## NH(ads) on Rh(100), slab cell with a surface area of 1.16 nm²
optB88-vdW//rev-vdW-DF2 results
mean formation energy per adsorbate (0.9 per nm², against NH3(g) and H2(g)): -0.44 eV
mean formation energy per adsorbate (3.4 per nm², against NH3(g) and H2(g)): -0.42 eV
mean formation energy per adsorbate (5.2 per nm², against NH3(g) and H2(g)): -0.31 eV
mean formation energy per adsorbate (6.9 per nm², against NH3(g) and H2(g)): -0.26 eV